When the GeH2(SiH3)-OH cluster (model of SiGe) at the intermediate of its aqueous Ge-O bond cleavage by water (3 further explicit waters, in pure water, associative path; at this point: adduct) is calculated with B3LYP-D4/C-PCM, the r(Ge–O_leaving) is 2.160 Å.
When the first intermediate in the aqueous cleavage of the Ge-O bond of Ge(GeH3)(OH)2-OGeH3 (a cluster model of germanium's native oxide) by HF with H3O⁺ (3 further explicit waters, etchant at 1 mol/L, its parts already together, associative path; at this point: adduct) is calculated with B3LYP-D4/C-PCM, the r(Ge–O_leaving) is 2.079 Å, the Ge-F bond length (entering group) is 1.878 Å and the ∠(new ligand–central atom–leaving group) is 170 deg.
We ran B3LYP-D4/C-PCM on the third transition state in the aqueous cleavage of the Ge-O bond of Ge(GeH3)2(OH)-OGeH3 (a cluster model of germanium's native oxide) by H3PO4 (3 further explicit waters, etchant at 1 mol/L, associative path; at this point: Ge-O breaks and 2 H transfers) and found that its r(Ge–O_leaving) is 2.688 Å and its magnitude of the imaginary vibrational frequency is 626 cm-1.
We ran B3LYP-D4/C-PCM on the second transition state in the aqueous cleavage of the Ge-O bond of GeH(GeH3)2-OH (a cluster model of germanium) by water (3 further explicit waters, in pure water, associative path; at this point: Ge-O breaks and 2 H transfers) and found that its r(Ge–O_leaving) is 2.281 Å and its magnitude of the imaginary vibrational frequency is 391 cm-1.
When the third saddle point along the reaction coordinate for Ge–O cleavage by HF2⁻ in water (GeO2 modeled as a Ge(OGeH3)(OH)2-OGeH3 cluster) (3 further explicit waters, etchant at 1 mol/L, associative path; at this point: Ge-O breaks) is calculated with B3LYP-D4/C-PCM, the r(Ge–O_leaving) is 2.767 Å and the magnitude of the imaginary vibrational frequency is 75 cm-1.
When the fifth transition state in the aqueous cleavage of the Ge-O bond of Ge(OH)3-OSiH3 (a cluster model of SiGe's oxide) by oxalic acid (3 further explicit waters, etchant at 1 mol/L, associative path; at this point: H transfer) is calculated with B3LYP-D4/C-PCM, the r(Ge–O_leaving) is 1.937 Å and the magnitude of the imaginary vibrational frequency is 484 cm-1.
We ran B3LYP-D4/C-PCM on TS2 (Ge–O hydrolysis by H2O, GeO2 model cluster Ge(OH)3-OGe(OH)3, aqueous phase) (6 further explicit waters, in pure water, associative path; at this point: H transfer) and found that its r(Ge–O_leaving) is 1.804 Å and its magnitude of the imaginary vibrational frequency is 380 cm-1.